Ba4PdPt [C2/c]; r²SCAN+rVV10; net magnetic moment: 0.07 μB/atom
Sr3Mg2Sn4 [C2/m, #12]; r2SCAN meta-GGA; reflectance (450 nm): 53 %; reflectance (550 nm): 51 %; reflectance (633 nm): 50 %; reflectance (650 nm): 49 %
Li2NbOF5 [C2, #5]; r2SCAN meta-GGA; energy above hull: 23 meV/atom; cohesive energy: 5.10 eV/atom; density: 2.57 g/cm³; vs observed: Li2NbOF5 (Li2ZrF6 type, P-31m): density = 3.8 g/cm³ (powder)
Tl5InO4 [C2/m, #12]; r²SCAN+rVV10; formation energy: -0.97 eV/atom